DFT results

In3S6Sc (I4_1/amd) / r2SCANh / theoretical band-gap energy: 1.9 eV
H6Mg2Ru (Fm-3m) / HSE / theoretical band-gap energy: 4.5 eV
CCoGd (P4_2/mmc) / r²SCAN / theoretical band-gap energy: 0.0 eV
CaO6Sn2Sr (P4/mmm) / HSE / theoretical band-gap energy: 3.3 eV